DFT results

[r²SCAN+U] WVO5 (space group P-1): net magnetization = 0.0 μB/atom
[r2SCAN meta-GGA] Cu4SiS5 (space group I-4): net magnetization = 0.0 μB/atom
[r²SCAN+U] monazite-type CeVO4 (space group P21/c) (remark: the magnetic order is undecided): net magnetization = 0.2 μB/atom
[r2SCAN meta-GGA] In4Na16GeTe12 (space group I23): net magnetization = 0.0 μB/atom
[r2SCAN meta-GGA] MoSnO4 (space group Cmmm): net magnetization = 0.0 μB/atom
[r²SCAN+rVV10] Ga2Er15Si14 (space group Pmma) (remark: 4f moments left out): net magnetization = 0.0 μB/atom
[vdW-DF3-opt2] ThS2 (space group P4/nmm): net magnetization = 0.0 μB/atom
[r2SCAN meta-GGA] MgInAlGeAs4 (space group I-4): net magnetization = 0.0 μB/atom
[r²SCAN+rVV10] BiSnMgBa (space group I4/mmm): net magnetization = 0.0 μB/atom
[r2SCAN meta-GGA] InTlF6 (space group P1): net magnetization = 0.0 μB/atom
[r2SCAN meta-GGA] InNi3GeSi (space group P-6m2): net magnetization = 0.0 μB/atom
[HSE06 hybrid DFT] TiCaLi2O4 (space group I-42m): net magnetization = 0.0 μB/atom
[r²SCAN+rVV10] Bi6ZrTe5 (space group P-3m1): net magnetization = 0.0 μB/atom
[r2SCAN meta-GGA] Hf2RhIr (space group Fm-3m): net magnetization = 0.0 μB/atom
[r2SCAN meta-GGA] stannous sulfate (space group Pnma): net magnetization = 0.0 μB/atom
[r²SCAN+U] NbTiO4 (space group Pc): net magnetization = 0.0 μB/atom
[r2SCAN meta-GGA] DyCuAl (space group P-62m) (remark: 4f moments left out): net magnetization = 0.0 μB/atom [experiment: saturation moment per atom = 2.89 μB (Fe2P type, printed per rare-earth atom)]
[HSE06 hybrid DFT] GeSiB39As39 (space group Pmm2): net magnetization = 0.0 μB/atom
[DFT (PBEsol)] Al4Os8Ge3Si6 (space group Cc): net magnetization = 0.0 μB/atom
[HSEsol] ordered Ge0.75Si0.25O2 (space group Immm): net magnetization = 0.0 μB/atom
[r2SCAN meta-GGA] ZrInF5 (space group Cmce): net magnetization = 0.0 μB/atom
[r2SCAN meta-GGA] Sr2NiO3 (space group Immm): net magnetization = 0.0 μB/atom
[r²SCAN+rVV10] Cu7Bi8AgO8Se2S6 (space group Pmm2): net magnetization = 0.0 μB/atom
[r2SCAN meta-GGA] ReAl7La4Sr4O24 (space group P-43m): net magnetization = 0.0 μB/atom
[r²SCAN+U] manganese titanate (space group Pnma): net magnetization = 0.0 μB/atom
[r2SCAN meta-GGA] Al2TlRbO4 (space group Pbca): net magnetization = 0.0 μB/atom
[r2SCAN meta-GGA] V2TiO7 (space group Pa-3): net magnetization = 0.0 μB/atom
[HSE06 hybrid DFT] NiAs-type beryllium sulfide: net magnetization = 0.0 μB/atom
[DFT (PBEsol)] Sn4Au3PtY4 (space group P-43m): net magnetization = 0.0 μB/atom
[DFT (PBEsol)] HoScMg (space group Pnma) (remark: 4f moments left out): net magnetization = 0.0 μB/atom
[r2SCAN meta-GGA] CaY2S3 (space group P63/mmc): net magnetization = 0.0 μB/atom
[r²SCAN+rVV10] stannite Cu2CdSnSe4 (space group I-42m): net magnetization = 0.0 μB/atom